Computed values

monoclinic HfO2, fluorine-titanium pair (F_i–Ti_Hf), charge -2, spin 1/2, about C1 symmetry, nucleus: Ti with 7 O at 1.97 to 2.39 Å, part of the defect and with the most spin; PBEsol on HSE06 geometries; net spin on the atom (in its Voronoi cell) 0.819 electrons